Calculated properties

hydroxylated m-HfO2(-111) slab with 2.3 singly coordinated and 2.3 bridge-bonded OH groups per nm² of surface, surface Hf atom (bonded to 6 O and H; 1.7 Å below the adsorbate-free surface's top heavy atom; one of 2 alike) beside intact adsorbed SiH2(NMe2)2, coverage 0.76 per nm² / r²SCAN ΔSCF on r²SCAN+rVV10 geometries (remark: its lab check passed, but had no case like this; its calibration, in a metal, may not carry over; a bond of the surface opens; less sure for a transition metal in a compound) / Hf 4f7/2 BE (vs. E_vac of the adsorbate-free surface, one-point calibration to experiment) 21.31 eV